Crystal & Space group & System & Functional & Remark & Result & experimental value \\
\hline
Pt (110) surface & I4/mmm, #139 & 21.3 Å film & LDA & doubtful: it includes the strain energy of another functional's geometry & surface energy γ 1.93 J/m2 & Pt (phase not stated): mean surface energy = 2.28 J/m² (at melting point) \\
Ga2S2Te & I4_1md, #109 & As atom occupying a Te lattice site, 1 in 6 & PBEsol & - & net spin magnetic moment per cell 1 Bohr magnetons; maximum site-projected spin moment 0.413 Bohr magnetons & - \\